{"compound": "MgNi2Si2", "space_group": "I4/mmm", "method": "r2SCAN", "number of electrons in occupied 3d states per Ni atom": 8.9, "occupied Ni 3d band centre relative to E_F [eV]": -2.65, "number of electrons in occupied 3p states per Si atom": 3.4, "occupied Si 3p band centre relative to E_F [eV]": -4.11}
{"compound": "Hf2IrPd", "space_group": "Fm-3m, #225", "method": "r2SCAN", "R at λ = 450 nm [%]": 24, "R at λ = 550 nm [%]": 48, "R at λ = 633 nm [%]": 66, "R at λ = 650 nm [%]": 68}